When interstitial Br in wolframite-type ScNbO4 in P2/c is calculated with DFT-r2SCAN, the change of the cell's net moment with one Br atom added is 1 μB.
When Ti2VO4 in Imma, No. 74 is calculated with r²SCAN+U, the volume is 11.0 Å³/atom.
We ran DFT-HSE06 on Na2Sn4O9 in P-3c1 and found that its calculated least direct gap is 3.51 eV, its calculated band gap with spin-orbit coupling is 3.47 eV, its density is 5.98 g/cm³ and its energy above competing phases is 63 meV/atom.
We ran DFT-PBEsol on Fe8Al2Si in C2/m and found that its density is 7.31 g/cm³, its energy above competing phases is 48 meV/atom and its states at Fermi level is 0.71 per eV per atom.
When HfCoP in Pnma, No. 62 is calculated with DFT-PBEsol, the density is 11.25 g/cm³, the energy above competing phases is -118 meV/atom and the states at Fermi level is 0.12 per eV per atom.
We ran DFT-r2SCAN on SrMg(CO3)2 in R-3c, No. 167 and found that its density is 3.36 g/cm³, its energy above competing phases is 11 meV/atom and its cohesive energy is 5.90 eV/atom.
We ran the study of a defect in HSE06 (with r²SCAN's lattice and size correction) on an interstitial F atom (F_i) in β-Al2TiO5 in Cmcm, No. 63 and found that its defect's donor level by HSE06, below the conduction-band bottom is 3.46 eV, its defect's acceptor level by HSE06, above the valence-band top is 1.39 eV and its defect's deepest level by HSE06, from the nearer band edge is 1.39 eV.
When Ag2HgSnTe3S in Cm, No. 8 is calculated with r²SCAN+rVV10, the density is 6.44 g/cm³, the energy above competing phases is 46 meV/atom and the cohesive energy is 2.81 eV/atom.
When orthorhombic TiNiSi in Pnma is calculated with DFT-r2SCAN, the mean energy of a set of vacancies is 2.48 eV.
We ran DFT-r2SCAN on PaScTc2 in Fm-3m, No. 225 and found that its volume is 18.4 Å³/atom.
We ran DFT-r2SCAN on Ir2B3 in P6_3/mmc, No. 194 and found that its magnetic moment is 0.00 μB/atom.
We ran vdW-DF3-opt2 on Ca3Cu2Pb2P4 in P-3m1, No. 164 and found that its magnetic moment is 0.00 μB/atom.
We ran DFT-r2SCAN on Y3Cu2Ga in Cmcm and found that its formation energy is -0.38 eV/atom.
We ran DFT-HSE06 on Cs2K2Cd3O5 in P-1, No. 2 and found that its calculated band gap is 2.60 eV.
We ran r²SCAN+rVV10 on FeCo5 in P-3m1 and found that its volume is 11.0 Å³/atom.
We ran DFT-r2SCAN on Ni3Ga2TiO8 in R-3m, No. 166 and found that its largest atomic moment is 1.63 μB, its magnetisation is 0.00 T and its lead of parallel spins over the best other order is -7 meV per magnetic atom.
We ran DFT-HSE06 on clinoenstatite (MgSiO3) and found that its calculated band gap is 6.72 eV. When MgSiO3 (enstatite, Pbca) is measured, the band gap is 8.8 eV (300 K, normal-incidence specular reflectance).
When MnPd3Ge2 in Pnma is calculated with DFT-r2SCAN (remark: the magnetic order is undecided), the magnetic moment is 0.66 μB/atom.
We ran r²SCANh on Ag8Zn15Ga8SnS32 in I-4, No. 82 and found that its formation energy is -0.80 eV/atom.
When a (121)-oriented surface of YMoO3 in Pnma, No. 62 is calculated with r²SCAN+U+rVV10 (remark: about 0.6 eV less on a face of like energy), the semilocal electron affinity is 1.84 eV and the semilocal ionisation energy is 4.94 eV.
When interstitial Mn in YZr2N3 in I4/mmm is calculated with DFT-r2SCAN, the volume that one added Mn atom takes up is 16.0 Å³ and the change of the cell's net moment with one Mn atom added is 0.00 μB.
We ran DFT-r2SCAN on a (100)-oriented surface of Bi3CoNb12O36 in P1, No. 1 (remark: perhaps lowered by a distortion) and found that its surface energy is 0.71 J/m2.
We ran DFT-r2SCAN on Sc2BiS in R-3m, No. 166 and found that its density is 6.26 g/cm³, its energy above competing phases is 94 meV/atom, its cohesive energy is 4.72 eV/atom and its states at Fermi level is 0.52 per eV per atom.
When Pd5SbSe in P4/mmm, No. 123 is calculated with DFT-r2SCAN, the density is 10.31 g/cm³, the energy above competing phases is 79 meV/atom, the cohesive energy is 3.94 eV/atom and the states at Fermi level is 0.66 per eV per atom.